Simulation summary

| compound | symmetry | case | theory | remark | result |
|---|---|---|---|---|---|
| tantalum phosphide (TaP) | I4₁md | (110) slab, film thickness 4.7 Å | DFT-r2SCAN | - | mean nearest-neighbour (NN) spacing 2.483 Å; film thickness (nucleus to nucleus) 3.844 Å; separation of the closest pair of atoms 2.440 Å |
| beta-Ge₃N₄ | - | sulfur replacing nitrogen (site 2 of 2), 1 of 16 replaced | DFT-PBEsol | - | calculated maximum gap around the Fermi energy 1.351 eV; calculated HOMO-LUMO gap 0.000 eV |
| GaAl3N3P | P3m1 | - | DFT-PBE | - | a-axis length 3.311 Å; unit cell dimension c 11.00 Å; density 3.557 g/cm³; mean nearest-neighbour (NN) spacing 1.978 Å; separation of the closest pair of atoms 1.905 Å |
| niobium bismuth antimonide (Nb₆BiSb) | Pm3̄ | silicon replacing antimony, 1 of 4 replaced | DFT-PBEsol | - | energy of substitution -0.12 eV |
| hafnium titanium selenide (HfTiSe₄) | C2/m | atomically thin sheet, 1L | r2SCAN+D3(BJ) | - | formation energy from the elements -1.32 eV per atom |
| (112̄0) As1 Cd1 Ge1 P1 surface | R3m | film thickness 10.2 Å | DFT-PBE | - | electron affinity 4.68 eV |
| (112̄0) C1 Ge2 Si1 surface | P3m1 | film thickness 5.4 Å | PET-MAD-S 1.6 (machine-learned potential) | - | γ_surf 1.03 J m-2 |
| MoO3 | Pm-3m | - | DFT-PBE | doubtful | density of states N(E) averaged over approximately EF ± 0.4 eV 0.195 states/eV per atom |